Crystal & Symmetry & System & Theory & Remark & Result \\
\hline
ordered Ge₀.₅Si₂.₅C & P3m1 & S on the C site (next to 4 Si), substituted fraction x = 1/8 & DFT-LDA & doubtful: the cell, or its vacuum, may be too small for this result & average DOS within approximately ±0.4 eV of the Fermi level 0.152 states/eV per atom \\
O₆Rh₂Sr & P-31m & - & optB88-vdW & - & average DOS within approximately ±0.4 eV of the Fermi level 0.757 states/eV per atom; spin polarization near EF 0.89 %; maximum site-projected spin moment 0.230 μ_B \\
TaNbN2 & P-62m & - & HSE12 & - & average DOS within approximately ±0.4 eV of the Fermi level 0.026 states/eV per atom \\
α-Bi & - & substitutional Ta, substituted fraction x = 1/32 & r²SCAN & doubtful & average DOS within approximately ±0.4 eV of the Fermi level 0.374 states/eV per atom \\
Au₅Cu₃Sn₈ & P3m1 & Pb on the Sn site (site 6 of 8), substituted fraction x = 1/24 & GGA-PBEsol & - & average DOS within approximately ±0.4 eV of the Fermi level 0.344 states/eV per atom \\
Fe₄ScSi₂ & P4₂/mnm & neutral vacant Fe site, calculated in a cell of 28 atoms & GGA-PBEsol & - & average DOS within approximately ±0.4 eV of the Fermi level 0.869 states/eV per atom; spin polarization near EF -3.52 %; M_tot per cell 12.82 μ_B; maximum site-projected spin moment 1.548 μ_B \\
YRuGa3 & Pm-3m & In substituting for Ga (10-fold site), 1 in 18 & AM05 & - & average DOS within approximately ±0.4 eV of the Fermi level 0.430 states/eV per atom \\
Pt2Ge & P31m & - & r²SCAN & - & average DOS within approximately ±0.4 eV of the Fermi level 0.196 states/eV per atom \\
Sc6GeSe2S3 & C2/m & neutral Se vacancy, 36-atom cell & r2SCAN+SOC & - & average DOS within approximately ±0.4 eV of the Fermi level 0.456 states/eV per atom \\
Ba₃Fe₂NbO₉ & P-3m1 & neutral vacant Ba site (site 1 of 2), calculated in a cell of 30 atoms & r²SCAN & doubtful: the average over energy may be far from the value at the Fermi level itself, and can even change the other way & average DOS within approximately ±0.4 eV of the Fermi level 0.204 states/eV per atom; spin polarization near EF 14.89 % \\
Mo₂PtW & Amm2 & - & r²SCAN & - & average DOS within approximately ±0.4 eV of the Fermi level 0.784 states/eV per atom \\
CoGe₂ScZr & C2/m & Ti on the Sc site, 16.7% Ti doping & DFT-LDA & - & average DOS within approximately ±0.4 eV of the Fermi level 0.647 states/eV per atom \\